Compound  Space group  Functional  Result
Rb2LiVCl6  C2/m  r²SCAN+U  me* (DOS) 5.5 m0; conduction band effective density of states Nc at 300 K 3.2e+20 per cm³; gap to the next-higher conduction band in the same spin channel 0.14 eV; separation between the spin-up and spin-down conduction band minima 1.20 eV; mh 9.2 m0; hole DOS effective mass 4.1 m0
tetragonal LiRb5O2Te  P4/mmm  r²SCAN+rVV10  me* (DOS) 0.42 m0; conduction band effective density of states Nc at 300 K 6.9e+18 per cm³; splitting between the lowest and second-lowest conduction bands 1.93 eV; mh 2.6 m0; hole DOS effective mass 8.3 m0; VB effective density of states at 300 K 6e+20 per cm³
trigonal Bi4Mg2Sr3Li2  P-3m1  r²SCAN+rVV10  me* (DOS) 1.1 m0; conduction band effective density of states Nc at 300 K 2.8e+19 per cm³; splitting between the lowest and second-lowest conduction bands 0.16 eV; mh 0.42 m0; hole DOS effective mass 0.67 m0; VB effective density of states at 300 K 1.4e+19 per cm³
NaLi2AgS2  Ibam  r²SCAN  me* (DOS) 0.78 m0; conduction band effective density of states Nc at 300 K 1.7e+19 per cm³; splitting between the lowest and second-lowest conduction bands 0.11 eV; mh 0.75 m0; hole DOS effective mass 0.79 m0; VB effective density of states at 300 K 1.7e+19 per cm³
CuGa3As2Te2  P-4m2  r²SCAN+rVV10  me* (DOS) 0.094 m0; conduction band effective density of states Nc at 300 K 7.2e+17 per cm³; splitting between the lowest and second-lowest conduction bands 0.54 eV; mh 0.38 m0; hole DOS effective mass 1.1 m0; VB effective density of states at 300 K 2.8e+19 per cm³
orthorhombic MgBa2AsP  Cmc2_1  r²SCAN+rVV10  me* (DOS) 0.54 m0; conduction band effective density of states Nc at 300 K 1e+19 per cm³; splitting between the lowest and second-lowest conduction bands 0.58 eV; mh 0.70 m0; hole DOS effective mass 0.78 m0; VB effective density of states at 300 K 1.7e+19 per cm³
CsCuZnSe2  Cmme  r²SCAN+rVV10  me* (DOS) 0.44 m0; conduction band effective density of states Nc at 300 K 7.2e+18 per cm³; splitting between the lowest and second-lowest conduction bands 0.08 eV; mh 1.7 m0; hole DOS effective mass 2.1 m0; VB effective density of states at 300 K 7.7e+19 per cm³
monoclinic C5H7NO  P2_1/c  r²SCAN+rVV10  me* (DOS) 4.1 m0; conduction band effective density of states Nc at 300 K 2.1e+20 per cm³; splitting between the lowest and second-lowest conduction bands 0.00 eV; mh 4.8 m0; hole DOS effective mass 5.8 m0; VB effective density of states at 300 K 3.5e+20 per cm³